Q: What does PBEsol give for the (112̄0) surface plane of rhombohedral La₅As₄Bi (space group No. 166) (8.7 Å thick film)?
A: The electronic DOS in a window of about ±0.2 eV centered on the Fermi energy is 0.201 states/eV per atom.

Task: estimate the r2SCAN result for the (110) surface plane of tetragonal Ag₃CuAl₃ (space group No. 107) (6.3 Å thick film) (remark: doubtful).
Answer: electronic DOS in a window of about ±0.2 eV centered on the Fermi energy 0.310 states/eV per atom

Q: What does PBEsol give for the (101̄0) surface plane of hexagonal Zr₃CoNi₂Al₃ (space group No. 189) (17.6 Å thick film)?
A: The electronic DOS in a window of about ±0.2 eV centered on the Fermi energy is 0.800 states/eV per atom.

Q: What does PBEsol give for the (100) surface plane of tetragonal Zr₂TiSi₂ (space group No. 127) (6.8 Å thick film)?
A: The electronic DOS in a window of about ±0.2 eV centered on the Fermi energy is 1.249 states/eV per atom.

Q: What does vdW-DF2 give for the (110) surface plane of tetragonal VTaNbC₃ (space group No. 107) (8.7 Å thick film)?
A: The electronic DOS in a window of about ±0.2 eV centered on the Fermi energy is 0.499 states/eV per atom.

Task: estimate the r2SCAN result for the (101̄0) surface plane of hexagonal Cu₅Al (space group No. 189) (15.3 Å thick film).
Answer: electronic DOS in a window of about ±0.2 eV centered on the Fermi energy 0.333 states/eV per atom

Task: estimate the HSE03 result for TaNbWSi6 (space group Fmm2).
Answer: electronic DOS in a window of about ±0.2 eV centered on the Fermi energy 0.225 states/eV per atom

Q: What does HSE06 give for the (100) surface plane of tetragonal BaRuIrAs₂ (space group No. 119) (4.1 Å thick film)?
A: The electronic DOS in a window of about ±0.2 eV centered on the Fermi energy is 0.326 states/eV per atom.

Q: What does PBEsol give for the (010) surface plane of orthorhombic TaRhGe (space group No. 62) (5.7 Å thick film)?
A: The electronic DOS in a window of about ±0.2 eV centered on the Fermi energy is 0.814 states/eV per atom.

Task: estimate the PBEsol result for the (112̄0) surface plane of rhombohedral Ti₂RhNiSb₂ (space group No. 160) (8.4 Å thick film).
Answer: electronic DOS in a window of about ±0.2 eV centered on the Fermi energy 0.688 states/eV per atom

Q: What does LDA give for the (010) surface of Ti2NbVO8 (space group Imm2) (9.8 Å film)?
A: The electronic DOS in a window of about ±0.2 eV centered on the Fermi energy is 0.412 states/eV per atom, the spin polarisation near the Fermi level is 94.74 % and the highest spin magnetic moment among all atomic sites is 1.624 Bohr magnetons.

Q: What does optB88-vdW give for trigonal WAlN₂ (space group No. 156)?
A: The electronic DOS in a window of about ±0.2 eV centered on the Fermi energy is 0.250 states/eV per atom.

Task: estimate the LDA result for cubic Mn₂As (space group No. 216) (remark: doubtful).
Answer: electronic DOS in a window of about ±0.2 eV centered on the Fermi energy 0.665 states/eV per atom, average Fermi velocity 2.641 10⁵ m/s, spin polarisation near the Fermi level 75.30 % and highest spin magnetic moment among all atomic sites 1.604 Bohr magnetons
Experiment gives Mn2As (Cu2Sb (C38) type, P4/nmm) an ordered moment of 3.7 μB (for Mn, 298 K, A site, neutron diffraction).

Task: estimate the PBEsol result for tetragonal Au₃InSb₂ (space group No. 139).
Answer: electronic DOS in a window of about ±0.2 eV centered on the Fermi energy 0.426 states/eV per atom

Task: estimate the HSEsol result for the (100) surface plane of orthorhombic Zr₃CoGe₂ (space group No. 62) (5.3 Å thick film).
Answer: electronic DOS in a window of about ±0.2 eV centered on the Fermi energy 0.596 states/eV per atom

Task: estimate the SCAN+rVV10 result for a sheet of CaC12 (space group P6/mmm) (3 layers).
Answer: electronic DOS in a window of about ±0.2 eV centered on the Fermi energy 0.182 states/eV per atom

Q: What does rev-vdW-DF2 give for a (110)-oriented slab of RhPdZnGa (t ≈ 8 Å, outermost Ga atoms replaced with Sn)?
A: The electronic DOS in a window of about ±0.2 eV centered on the Fermi energy is 0.300 states/eV per atom.

Q: What does HSE06 give for the (100) surface plane of ThCr2Si2-type SrCo₂Si₂ (5.8 Å thick film)?
A: The electronic DOS in a window of about ±0.2 eV centered on the Fermi energy is 0.473 states/eV per atom.

Q: What does r2SCAN+rVV10 give for tetragonal Ti₄FeNi (space group No. 123)?
A: The electronic DOS in a window of about ±0.2 eV centered on the Fermi energy is 0.812 states/eV per atom.

Task: estimate the r2SCAN+rVV10 result for the (010) surface plane of orthorhombic VCr (space group No. 65) (8.3 Å thick film).
Answer: electronic DOS in a window of about ±0.2 eV centered on the Fermi energy 0.899 states/eV per atom

Task: estimate the PBEsol result for a (110)-oriented slab of Ca₂YZn₃ (with a thickness of about 8 Å).
Answer: electronic DOS in a window of about ±0.2 eV centered on the Fermi energy 1.013 states/eV per atom

Task: estimate the r2SCAN result for the (001) surface plane of monoclinic Hf₂Mo₂C₃ (space group No. 12) (15.6 Å thick film).
Answer: electronic DOS in a window of about ±0.2 eV centered on the Fermi energy 0.454 states/eV per atom

Q: What does rev-vdW-DF2 give for a (110)-oriented slab of ZnAl₃ (approximately 8 Å thick, {100} in cubic notation, with cadmium replacing the outermost aluminum) (remark: doubtful)?
A: The electronic DOS in a window of about ±0.2 eV centered on the Fermi energy is 0.360 states/eV per atom.

Task: estimate the HSE06 result for monoclinic MnPdTe₄ (space group No. 12).
Answer: electronic DOS in a window of about ±0.2 eV centered on the Fermi energy 0.339 states/eV per atom, spin polarisation near the Fermi level 27.97 % and highest spin magnetic moment among all atomic sites 3.839 Bohr magnetons